formula, space group, lab value, functional, result
Lu₂HfO₅, C2/c, -, r2SCAN meta-GGA, density ρ 9.32 g/cm3; E_hull (compound itself excluded from the hull) 58 meV per atom; atomization energy per atom 7.45 eV atom⁻¹
FeF₅, I4/m, -, r2SCAN+U, formation energy from the elements -1.67 eV atom⁻¹
TmTaRu2, Fm-3m, -, r2SCAN meta-GGA, formation energy from the elements -0.52 eV atom⁻¹
Mn₄NCl₅, C222, -, r2SCAN+U+rVV10, net magnetic moment μ 0.00 Bohr magnetons per atom
PbMgMn₂O₆, R3̄, -, r2SCAN+rVV10, compression modulus 60 GPa
Er₂Ir₅B₂, R3̄m, -, DFT (PBE), volume per atom 15.0 Å^3/atom
CaSn₂I₆, R3̄m, -, r2SCAN+rVV10, net magnetic moment μ 0.00 Bohr magnetons per atom
CsGaTe₂, C2/c, -, HSE06 hybrid DFT, calculated min. direct gap 2.28 eV
Zr₂Ni₃Si, P6₃/mmc, -, r2SCAN+rVV10, volume per atom 13.9 Å^3/atom
Ta₂Cr₃Fe, R3̄m, -, DFT (PBEsol), volume per atom 13.2 Å^3/atom
PtSnBr₆, R3̄, -, HSE06 hybrid DFT, calculated min. direct gap 1.53 eV
Na₂CaHg₃Tl₃, P6₃/mcm, -, r2SCAN meta-GGA, net magnetic moment μ 0.00 Bohr magnetons per atom
Ni₂PdBe₂, P4/mmm, -, r2SCAN meta-GGA, density ρ 8.00 g/cm3; atomization energy per atom 4.57 eV atom⁻¹; total density of states (TDOS) at E_F 0.49 per eV per atom
Ac2Ti2O7, Cmc21, -, r2SCAN meta-GGA, volume per atom 13.3 Å^3/atom
ScBeGa, P63/mmc, -, r2SCAN meta-GGA, shear modulus μ 83.4 GPa; E 194 GPa
LiLaVO₄, P4/nmm, -, r2SCAN+U, maximum atomic magnetic moment μ_max 0.70 μ_B; magnetisation μ_0M 0.00 T; energy gain of the FM state over the most stable alternative spin configuration -63 meV per magnetic atom
Lu2H2TeSe, Pmc21, -, r2SCAN meta-GGA, calculated min. direct gap 2.03 eV
LaMgAgP2, P3m1, -, HSE06 hybrid DFT, calculated VBM–CBM gap 1.24 eV
Mg3SiS4Br2, I41/amd, -, r2SCAN meta-GGA, volume per atom 24.2 Å^3/atom
BaZnBi₂, I4/mmm, -, r2SCAN+rVV10, compression modulus 39 GPa
barium fluorochloride (BaClF), P6₃/mmc, "BaClF (tetragonal, P4/nmm): density 4.51 g/cm³ (291 K)", r2SCAN0, calculated min. direct gap 7.75 eV; density ρ 4.42 g/cm3; E_hull (compound itself excluded from the hull) 70 meV per atom
Lu2WO5, C2/m, -, r2SCAN meta-GGA, compression modulus 186 GPa
Mg₂(PO₄)Cl, Pna2₁, -, G₀W₀@r2SCAN, lowest direct QP gap from one-shot GW starting from r2SCAN 8.84 eV; lowest direct bandgap relative to the fundamental bandgap (one-shot GW from r2SCAN) 0.04 eV
RbAl2F7, P2/c, -, r2SCAN meta-GGA, formation energy from the elements -3.74 eV atom⁻¹